DFT results

With rev-vdW-DF2, we obtain for AlHCl2* → AlCl2* + H* on Al/Sc-terminated Al3Sc(111) (remark: this method puts whole depositions too far uphill) a reaction energy (each species adsorbed separately) of -0.35 eV.

Calculations on the gas-phase dissociation SiEtCl → SiEt + Cl with CCSD(T)//ωB97X-D3(BJ) (remark: not checked against measurements) yield a bond dissociation energy at 0 K of 4.51 eV.